{"formula": "cubic Ir2Sb", "sg": "Fm-3m, No. 225", "xc": "PBE", "E_f [eV atom⁻¹]": 0.36}
{"formula": "orthorhombic Ca2Ga2O5", "sg": "Ima2, No. 46", "xc": "r2SCAN", "E_f [eV atom⁻¹]": -2.63}